Computed values

| Compound | Case | Method | Remark | ΔE_ads (negative means binding) [eV] |
|---|---|---|---|---|
| SiF4 adsorption on the bare alpha-quartz SiO2(0001) slab capped by siloxane bridges | undissociated, 0.70 molecules/nm² | HSE06-D3//r2SCAN+rVV10 | not checked against measurements | -0.27 |